Formula & Symmetry & System & Method & Result & observed \\
\hline
monoclinic Cs$_2$Be$_{17}$NiHf$_{18}$Te$_{18}$ & C2, monoclinic & - & r2SCAN+rVV10 & crystallographic density D$_x$ 7.15 g/cc; cohesive energy 4.92 eV atom⁻¹; Fermi-level density of states 0.247 per eV per atom & - \\
Li6Sr2PbO6 & R-3 & - & r²SCAN & crystallographic density D$_x$ 4.79 g/cc; energy above the lowest-energy combination of other phases 90 meV atom⁻¹; cohesive energy 4.25 eV atom⁻¹ & - \\
Li2MgSiTe2Se2 & Pc & - & HSE & calculated direct gap E$_g$^dir 3.05 eV; calculated electronic band gap E$_g$ with SOC included 2.83 eV & - \\
tetragonal Cu$_2$Cd$_3$Ge$_2$S$_8$ & P-4, tetragonal & - & HSE & calculated E$_{gap}$ 1.98 eV & - \\
rhombohedral ordered SnSe$_{0.75}$S$_{1.25}$ & R3m, rhombohedral & silver in an interstitial position (Ag$_{\mathrm{i}}$) & r²SCAN & ΔV on adding one Ag atom 13.1 Å^3; M$_{tot}$(host cell + one Ag atom) − M$_{tot}$(host cell) 0.00 μB & - \\
hexagonal Ru$_3$B & P6$_3$/mcm, hexagonal & treated as non-magnetic & r²SCAN & cell volume per atom 12.2 Å³ per atom & - \\
orthorhombic Sc$_4$Ge$_7$Cl & Cmcm, orthorhombic & - & r2SCAN+rVV10 & net magnetization 0.00 μB/atom & - \\
rhombohedral Ni$_3$Zr$_8$N$_8$S$_8$ & R-3m, rhombohedral & - & r²SCAN & maximum atomic magnetic moment μ$_{max}$ 1.22 μB; magnetization 0.12 T; absolute DOS spin polarization at E$_F$ 70 %; energetic preference for ferromagnetism over the lowest-lying alternative ordering 12.4 meV per magnetic atom & - \\
trigonal Si$_9$O$_{17}$ & P3$_1$, trigonal & - & r²SCAN & B$_0$ 49 GPa & - \\
alpha-Co & P6$_3$/mmc, hexagonal & (20-21) facet & r²SCAN & E$_{vac}$ − E$_F$ 4.70 eV & Co (hcp, P63/mmc): work function 5 eV \\
monoclinic FeCo$_3$B$_4$ & Pm, monoclinic & (210) facet & r²SCAN & surface energy 2.22 J m-2 & - \\
triclinic Na$_{13}$Nb$_4$O$_{17}$ & P-1, triclinic & - & r²SCAN & crystallographic density D$_x$ 3.78 g/cc; energy above the lowest-energy combination of other phases 15 meV atom⁻¹; cohesive energy 4.94 eV atom⁻¹ & - \\